DFT results

| formula | symmetry | theory | remark | net magnetic moment [μB per atom] |
|---|---|---|---|---|
| As27 Bi1 Ga26 | F-43m | r2SCANh | - | 0.00 |
| Al8 Co2 Hf1 Sb4 Zr1 | I4/mmm | r2SCAN meta-GGA | - | 0.00 |
| Ba16 O40 Po1 W7 | Cm | HSE06 hybrid DFT | - | 0.00 |
| Al3 Co1 Ga2 Zr1 | Cmmm | r2SCAN meta-GGA | - | 0.00 |
| Fe1 Ir5 La4 | C2/m | GGA-PBEsol | - | 0.00 |
| Pr4Cu2Te3 | C2/m | r2SCAN meta-GGA | 4f moments left out | 0.00 |
| ordered AlAs0.4375P0.5625 | P2/m | r2SCAN meta-GGA | - | 0.00 |
| As2 Ca9 S6 | P-31m | r2SCAN meta-GGA | - | 0.00 |